{"compound": "rock salt MgO", "method": "AM05", "lattice constant a [Å]": 4.223, "lab value": "a = 4.211 Å (fcc, 298 K)"}
{"compound": "tiemannite (HgSe)", "method": "MS2", "elastic constant C33 [GPa]": 59.5, "elastic constant C44 [GPa]": 20.5, "elastic constant C66 [GPa]": 20.5, "lab value": "C44 = 23 GPa (single crystal)"}